NiPdSi2 in P2_1/m | PBEsol | atomic volume: 13.2 Å^3/atom
tavorite-type NaFe(SO4)F | r²SCAN+U | atomic volume: 12.0 Å^3/atom
Ag3TaSe4 in P-43m | r2SCAN | atomic volume: 30.2 Å^3/atom
ordered Cd0.125Zn0.875O in Cm | r2SCAN | atomic volume: 12.3 Å^3/atom
LiYNi2Ge2 in Pmc2_1 | r2SCAN | atomic volume: 15.7 Å^3/atom
monoclinic double perovskite Sr2MnTeO6 | r2SCAN | atomic volume: 12.9 Å^3/atom
Ba3Mo2O7 in I4/mmm | HSE06 | atomic volume: 14.8 Å^3/atom
Ba16Zr3Ti12IrO48 in R3m | r2SCAN | atomic volume: 13.3 Å^3/atom